Calculated properties

amorphous In-Ga mixed oxide with a molar In-to-Ga ratio of 1:2, Ga atom (neighbours O at 1.82, 1.83 and 1.88 Å; nearest metal Ga at 3.03 Å; 1.87 Å from the defect) with the most spin in its sphere at an O vacancy (charge +1; the missing O was bonded to 2 In and 1 Ga; nearest metals Ga at 1.9 Å, In at 2.1 Å, In at 2.4 Å, Ga at 3.0 Å and Ga at 3.4 Å)
functional: HSE06 on r²SCAN geometries
remark: a learned potential made the glass; this form is never the stable one in HSE06
net s spin on the atom (in its PAW sphere): 0.050 electrons
net p spin on the atom (in its PAW sphere): 0.069 electrons
net d spin on the atom (in its PAW sphere): 0.014 electrons

amorphous InGaZnO4, H atom (neighbours Zn at 1.97 Å (which has 4 O); nearest O at 2.06 and 2.45 Å) with the most spin in its sphere at interstitial H (charge 0; as H on metal; nearest metals Zn at 2.0 Å, Ga at 2.5 Å, Zn at 2.6 Å, Ga at 2.8 Å and Ga at 3.2 Å)
functional: HSE06 on r²SCAN geometries
remark: a learned potential made the glass; the structure isn't a minimum in HSE06; this form is never the stable one in HSE06
net s spin on the atom (in its PAW sphere): 0.301 electrons